At the PBEsol+DMFT level, SrCu2O3 [Pmmn] (-0.8% biaxial strain in the (010) plane) shows a maximum PM-phase persistent d-shell moment of 0.791 Bohr magnetons and a largest instantaneous d-shell magnetic moment of 0.919 Bohr magnetons.
According to DFT (PBEsol), tetragonal Sr2NiO2ClI [I4mm, No. 107] has a net spin moment of 0.09 μ_B/atom.
At the Stillinger-Weber (force field) level, tetragonal CdZn3S4 [I-42m, No. 121] shows a V/N of 21.0 Å3/atom.
According to HSE06+D3, C2Cl6Zn [P21/c] (at 2 GPa) has a V/N of 22.3 Å3/atom.
At the DFT (r2SCAN) level, Gd3Sn7 [Cmmm] shows a density of states within about 0.2 eV of the Fermi energy of 0.386 states/eV per atom, a spin polarisation in the vicinity of the Fermi level of -8.58 % and a max. atomic spin moment ms of 7.155 Bohr magnetons.
At the DFT (r2SCAN) level, hexagonal TiNi3Ge2 [P6_3/mmc, No. 194] (-2.4% uniaxial strain along [0001], other dimensions held) shows a density of states within about 0.4 eV of the Fermi energy of 0.652 states/eV per atom, a strain energy per atom of 6.541 meV/atom and a uniaxial stress (tension positive) of -7.053 GPa.
At the DFT (r2SCAN) level, Mn3B4 [Immm] (+1% biaxial strain in the (010) plane) shows a net spin moment of 0.96 μ_B/atom.
According to DFT (PBEsol), cubic YReCo4 [F-43m, No. 216] (remark: doubtful: two programs disagree under PBEsol) has a net spin moment of 0.97 μ_B/atom.
According to optB88-vdW, orthorhombic Ti3SiC [Cmcm, No. 63] (remark: doubtful: it includes the strain energy of another functional's geometry) has a ΔEf of -0.83 eV/atom.
According to DFT (LDA), BaGe3Te4 [Pm] (+1.5% biaxial strain in the (100) plane) has a me* of 0.33 m₀.
At the TASK level, trigonal Sn9Si7 [P3m1, No. 156] (-0.75% biaxial strain in the (0001) plane) shows a density of states within about 0.4 eV of the Fermi energy of 0.122 states/eV per atom.
At the OFR2 level, orthorhombic LaRu2Ga [Cmcm, No. 63] (on the lattice of LaRu2Si) shows a calculated bandgap of 0.00 eV.